TiN(111), with a full layer of NH in the places of the next N, I atom (no bond to the surface; accepting 3 H bonds from N; one of 2 alike) of reacted SiH2I2 (split into SiH2 (on N) and 2 × I (with no bond to the surface)), coverage 1.08 per nm² | PBEsol ΔSCF on r2SCAN+rVV10 geometries (remark: not checked against measurements; an idealized termination; other products may be lower; a charge-transfer final state, so the main line may lie higher) | ΔBE(I 3d5/2) vs. I bonded to Si in SiH₂I₂(g) (adsorbate-free surface work function Φ added): -6.21 eV